Calculated properties

ordered BaGa<sub>2</sub>Se<sub>0.5</sub>S<sub>1.5</sub>Te<sub>2</sub> (Pm) was studied in PBEsol+D3(BJ) (remark: doubtful: it includes the strain energy of another functional's geometry), where its mixing energy relative to BaGa<sub>2</sub>Se<sub>2</sub>Te<sub>2</sub> and BaGa<sub>2</sub>S<sub>2</sub>Te<sub>2</sub> in the Cccm structure equals -0.478 meV/atom. Within PBEsol+D3(BJ), ordered BaGa<sub>2</sub>Se<sub>1.5</sub>S<sub>0.5</sub>Te<sub>2</sub> (Pm) (remark: doubtful: it includes the strain energy of another functional's geometry) is found to have a mixing energy relative to BaGa<sub>2</sub>Se<sub>2</sub>Te<sub>2</sub> and BaGa<sub>2</sub>S<sub>2</sub>Te<sub>2</sub> in the Cccm structure of -0.438 meV/atom.